At the LAK on r²SCAN geometries level, a Zn atom (bonded to 4 O; 3.79 Å from the defect) at interstitial H (charge +1; as a hydroxyl; nearest metals Zn at 2.2 Å, Ga at 2.4 Å, Zn at 2.6 Å, Zn at 2.7 Å and In at 2.7 Å) in a-InGaZnO4 obtained at a quenching rate of 270 K ps⁻¹ (remark: such values missed their lab check; a learned potential made the glass) shows an electric quadrupole interaction constant C_Q(⁶⁷Zn) of 21.9 MHz.